DFT results

[r²SCAN] 3C-SiC (F-43m) with Ti on 3.12% of the C sites (1.5×10²¹ cm⁻³), periodic array of neutral dopants, at the undoped r2SCAN lattice, site symmetry 3m, no spin-orbit coupling (remark: not checked against measurements): computed mean energy of the lowest impurity band in the gap (above the valence band edge) = 1.19 eV, computed bottom of the lowest impurity band in the gap (above the valence band edge) = 1.02 eV, computed top of the lowest impurity band in the gap (above the valence band edge) = 1.34 eV, filling of the lowest impurity band in the gap = 100 %, share on Ti of the lowest impurity band in the gap = 45 %, share on Ti's neighbors of the lowest impurity band in the gap = 22 %
[TASK on r2SCAN geometries] Hf-doped Zn2SnO4 (P4122), 12.5% Hf_Zn, 3.1×10²¹ cm⁻³, ordered array of neutral impurities, 6 nearest-neighbor O, pure host's r2SCAN lattice, local symmetry 1, spin-orbit coupling neglected (remark: not checked against measurements; another form is close in energy, and other methods may prefer it): computed mean energy of the lowest impurity band in the gap (above the valence band edge) = 0.17 eV, computed bottom of the lowest impurity band in the gap (above the valence band edge) = 0.05 eV, computed top of the lowest impurity band in the gap (above the valence band edge) = 0.29 eV, filling of the lowest impurity band in the gap = 100 %, share on Hf of the lowest impurity band in the gap = 1 %, share on Hf's neighbors of the lowest impurity band in the gap = 9 %
[LAK on r2SCAN+rVV10 geometries] 2H-WSe2 (P63/mmc) with Ru on 4.17% of the W sites (6.7×10²⁰ cm⁻³), bulk layered crystal, periodic array of neutral dopants, at the undoped r2SCAN+rVV10 lattice, site symmetry mm2, no spin-orbit coupling (remark: not checked against measurements; another form is close in energy, and other methods may prefer it): computed mean energy of the lowest impurity band in the gap (above the valence band edge) = 0.50 eV, computed bottom of the lowest impurity band in the gap (above the valence band edge) = 0.42 eV, computed top of the lowest impurity band in the gap (above the valence band edge) = 0.54 eV, filling of the lowest impurity band in the gap = 100 %, share on Ru of the lowest impurity band in the gap = 19 %, share on Ru's neighbors of the lowest impurity band in the gap = 11 %
[r²SCAN] Pb-substituted 3C-SiC (F-43m) at a doping level of 1.5×10²¹ atoms/cm³ (3.12% of C lattice positions), periodic neutral impurities, r2SCAN lattice of the undoped host, spin-orbit coupling neglected (remark: not checked against measurements; the valence band edge is ill-defined): computed mean energy of the lowest impurity band in the gap (above the valence band edge) = 0.66 eV, computed bottom of the lowest impurity band in the gap (above the valence band edge) = 0.49 eV, computed top of the lowest impurity band in the gap (above the valence band edge) = 1.21 eV, filling of the lowest impurity band in the gap = 100 %, share on Pb of the lowest impurity band in the gap = 32 %, share on Pb's neighbors of the lowest impurity band in the gap = 22 %